Calculated properties

| Formula | Symmetry | System | Theory | Remark | Result |
|---|---|---|---|---|---|
| intermetallic Hf2VMoGa2 | P-4m2 | - | hybrid DFT (HSE06) | - | mean atomic volume 17.0 A^3/atom |
| Cs2BaMg2S4 (cesium barium magnesium sulfide) | C2/m | - | DFT-PBEsol | - | formation energy from the elements -1.54 eV/atom |
| intermetallic Mo3Cu | Cmmm | - | r²SCAN+rVV10 | - | formation energy from the elements 0.16 eV/atom |
| YSc2InN4 | Pmm2 | +2% biaxial strain in the (010) plane | DFT (r2SCAN) | - | computed electronic band gap 1.06 eV |
| potassium hexafluorobromate (KBrF6) | R-3m | - | rSCAN | doubtful: it includes the strain energy of another functional's geometry | formation energy from the elements -1.55 eV/atom |
| intermetallic ScZrAl | P4/nmm | - | DFT-PBEsol | without LO-TO splitting | highest optical phonon frequency at Γ 288 cm⁻¹ |
| Ag2Cl6GeSr | R3 | - | hybrid DFT (HSE06) | - | computed electronic band gap 4.43 eV |
| AlAsHf4N2 | P-6m2 | - | DFT (r2SCAN) | - | computed electronic band gap 0.00 eV |